At the r2SCAN+rVV10 level, KO₄Tc (101) in Pbcn shows a surface energy of 0.26 J/m².
According to HSE, AlCsGaRbSe₄ in C2 has a theoretical band gap Eg of 3.43 eV.
According to r2SCAN+rVV10, CsNO₃ in P3₁ has a bulk modulus of 25 GPa. Experimentally, it has a bulk modulus of 19.2 GPa.
According to r2SCAN+U, CuO₆Ta₂ (010) in Immm has a VBM depth below vacuum of 7.36 eV.